Computed values

LAK on r2SCAN geometries run on amorphous multicomponent oxide with In, Ga and Zn cations in a mole ratio of 3:1:1, O atom (bonded to 3 In at 2.12 to 2.14 Å), defect-free, melt-quenched sample 4 (remark: such values missed their lab check; a learned potential made the glass) finished: nuclear quadrupole coupling constant C_Q of ¹⁷O = 4.30 MHz
DFT (r2SCAN) run on amorphous In-Ga-O with In:Ga = 2:1, O atom (bonded to 1 In and 2 Ga; 2.83 Å from the defect) at an O vacancy holding one H (charge +1; as H on metal; the missing O was bonded to 3 In and 1 Ga; nearest metals In at 2.1 Å, Ga at 2.1 Å, In at 2.4 Å, In at 2.6 Å and In at 3.3 Å) (remark: such values missed their lab check; a learned potential made the glass) finished: nuclear quadrupole coupling constant C_Q of ¹⁷O = 5.96 MHz, electric field gradient asymmetry parameter = 0.62
DFT (r2SCAN) run on InGaZnO4 (amorphous), O atom (neighbours Ga at 1.90 Å (which has 4 O), In at 2.13 Å (5 O), In at 2.14 Å (5 O); 2.67 Å from the defect) at an O vacancy (charge 0; the missing O was bonded to 1 In, 1 Ga and 1 Zn; nearest metals In at 1.8 Å, Zn at 1.9 Å, Ga at 2.3 Å, In at 2.9 Å and In at 3.5 Å) (remark: such values missed their lab check; a learned potential made the glass) finished: nuclear quadrupole coupling constant C_Q of ¹⁷O = 3.44 MHz, electric field gradient asymmetry parameter = 0.66
LAK on r2SCAN geometries run on amorphous multicomponent oxide with In, Ga and Zn cations in a mole ratio of 3:1:2, O atom (bonded to 1 In, 1 Ga and 1 Zn at 1.82 to 2.25 Å), defect-free, melt-quenched sample 4 (remark: such values missed their lab check; a learned potential made the glass) finished: nuclear quadrupole coupling constant C_Q of ¹⁷O = 4.89 MHz
r2SCAN with semicore states run on amorphous In-Ga-Zn oxide (In:Ga:Zn = 5:1:3), O atom (bonded to 2 In and 2 Zn at 1.98 to 2.17 Å) (the higher in coupling of 2 such), defect-free, quenched sample 1 (remark: such values missed their lab check; a learned potential made the glass) finished: nuclear quadrupole coupling constant C_Q of ¹⁷O = 2.09 MHz
LAK on r2SCAN geometries run on amorphous multicomponent oxide with In, Ga and Zn cations in a mole ratio of 1:1:2, O atom (bonded to 2 In and 1 Ga; to 2 In, 1 Ga and 1 Zn without the defect; 3.33 Å from the defect) at an O vacancy holding one H (charge -1; as H on metal; the missing O was bonded to 1 In, 1 Ga and 2 Zn; nearest metals Zn at 1.9 Å, Zn at 1.9 Å, In at 2.5 Å, Ga at 2.9 Å and In at 3.4 Å) (remark: such values missed their lab check; a learned potential made the glass; it may ionize in a larger cell; metals trap two of the electrons, and in HSE06 such forms are almost never as stable as charge +1; includes a lasting rearrangement of the glass) finished: nuclear quadrupole coupling constant C_Q of ¹⁷O = 4.10 MHz
r2SCAN with semicore states run on amorphous In-Ga-Zn oxide (In:Ga:Zn = 4:2:3), O atom (bonded to 1 In, 1 Ga and 1 Zn at 1.83 to 2.21 Å) (the lower in coupling of 2 such), defect-free, quenched sample 3 (remark: such values missed their lab check; a learned potential made the glass) finished: nuclear quadrupole coupling constant C_Q of ¹⁷O = 2.39 MHz
HSE06 on r2SCAN geometries run on amorphous In-Ga-Zn oxide (In:Ga:Zn = 1:2:1), O atom (bonded to 2 In, 1 Ga and 1 Zn at 1.91 to 2.49 Å), defect-free, quenched sample 4 (remark: such values missed their lab check; a learned potential made the glass; the sign means little, as η is near 1) finished: nuclear quadrupole coupling constant C_Q of ¹⁷O = -3.23 MHz
HSE06 on r2SCAN geometries run on amorphous Ga-Zn oxide (Ga:Zn = 1:5), O atom (bonded to 4 Zn at 1.92 to 2.11 Å), defect-free, quenched sample 1 (remark: such values missed their lab check; a learned potential made the glass) finished: nuclear quadrupole coupling constant C_Q of ¹⁷O = 3.13 MHz
HSE06 on r2SCAN geometries run on amorphous multicomponent oxide with In, Ga and Zn cations in a mole ratio of 1:3:2, O atom (bonded to 1 In, 1 Ga and 1 Zn; 2.78 Å from the defect) at an O vacancy holding one H (charge +1; as H on metal; the missing O was bonded to 2 Ga and 1 Zn; nearest metals Ga at 1.7 Å, Zn at 1.9 Å, Ga at 2.1 Å, Ga at 2.9 Å and In at 3.5 Å) (remark: such values missed their lab check; a learned potential made the glass) finished: nuclear quadrupole coupling constant C_Q of ¹⁷O = 4.77 MHz
LAK on r2SCAN geometries run on amorphous multicomponent oxide with In, Ga and Zn cations in a mole ratio of 1:3:6, O atom (bonded to 1 In and 2 Zn; 3.36 Å from the defect) at an O vacancy holding one H (charge -1; as H on metal; the missing O was bonded to 2 In, 1 Ga and 1 Zn; nearest metals In at 2.0 Å, Zn at 2.0 Å, Ga at 2.5 Å, In at 2.6 Å and Zn at 3.1 Å) (remark: such values missed their lab check; a learned potential made the glass; the structure isn't a minimum in HSE06; metals trap two of the electrons, and in HSE06 such forms are almost never as stable as charge +1; includes a lasting rearrangement of the glass) finished: nuclear quadrupole coupling constant C_Q of ¹⁷O = 4.44 MHz
r2SCAN with semicore states run on amorphous In-Ga-Zn oxide (In:Ga:Zn = 10:1:1), O atom (bonded to 2 In and 1 Ga at 1.83 to 2.14 Å), defect-free, quenched sample 4 (remark: such values missed their lab check; a learned potential made the glass) finished: nuclear quadrupole coupling constant C_Q of ¹⁷O = 5.30 MHz
HSE06 on r2SCAN geometries run on amorphous In-Zn oxide (In:Zn = 5:1), O atom (bonded to 3 In and 1 Zn; to 2 In and 2 Zn without the defect; 2.89 Å from the defect) at an O vacancy holding two H (charge +2; as one H on metal and a hydroxyl; the missing O was bonded to 4 In and 1 Zn; nearest metals Zn at 2.0 Å, In at 2.3 Å, In at 2.6 Å, In at 2.7 Å and In at 2.8 Å) (remark: such values missed their lab check; a learned potential made the glass) finished: nuclear quadrupole coupling constant C_Q of ¹⁷O = -2.65 MHz
LAK on r2SCAN geometries run on amorphous In-Ga-O with In:Ga = 3:1, O atom (bonded to 1 In and 2 Ga at 1.86 to 2.14 Å), defect-free, melt-quenched sample 1 (remark: such values missed their lab check; a learned potential made the glass) finished: nuclear quadrupole coupling constant C_Q of ¹⁷O = 4.21 MHz
LAK on r2SCAN geometries run on amorphous Ga-Zn oxide (Ga:Zn = 5:1), O atom (bonded to 3 Ga and 1 Zn; 3.78 Å from the defect) at interstitial H (charge +1; as a hydroxyl; nearest metals Ga at 2.4 Å, Ga at 2.6 Å, Ga at 2.6 Å, Ga at 2.8 Å and Ga at 3.4 Å) (remark: such values missed their lab check; a learned potential made the glass; includes a lasting rearrangement of the glass) finished: nuclear quadrupole coupling constant C_Q of ¹⁷O = -1.61 MHz
DFT (r2SCAN) run on amorphous multicomponent oxide with In, Ga and Zn cations in a mole ratio of 1:4:1, O atom (bonded to 4 Ga at 1.97 to 2.12 Å), defect-free, melt-quenched sample 2 (remark: such values missed their lab check; a learned potential made the glass) finished: nuclear quadrupole coupling constant C_Q of ¹⁷O = 4.12 MHz, electric field gradient asymmetry parameter = 0.34